DFT results

Task: estimate the r2SCAN+D3(BJ)-ATM result for HgZnMg₄O₆ (C2/m, monoclinic) (remark: doubtful: the cell and its end members may not have kept one structure).
Answer: ΔH_mix relative to Mg₅HgO₆ (C2/m) and Zn₅HgO₆ (C2/m) -3.183 meV atom⁻¹

Task: estimate the r2SCAN+D3(BJ)-ATM result for HgZn₃Mg₂O₆ (C2, monoclinic) (remark: doubtful: the cell and its end members may not have kept one structure).
Answer: ΔH_mix relative to Mg₅HgO₆ (C2/m) and Zn₅HgO₆ (C2/m) -2.781 meV atom⁻¹